First-principles data

* beta-Ga2O3 [C2/m], Cl on O's site next to Mg on Ga's site, charge 0, on the Ga site with 6 O at 1.94 to 2.07 Å and the O site with 3 Ga at 1.84 to 1.94 Å, atom: Mg with 5 O at 1.96 to 2.14 Å and 1 Cl at 2.40 Å, part of the defect: DFT (r2SCAN) ground-state Bader charge of Mg 1.68 e
* interstitially incorporated Mg in amorphous La<sub>2</sub>Si<sub>2</sub>O<sub>7</sub>, charge state 0, ground-state site in each structural model, averaged over models: DFT (r2SCAN) (remark: a learned potential made the glass) atoms-in-molecules (AIM) charge on Mg 1.73 e, N↑ − N↓ 0.0 μ_B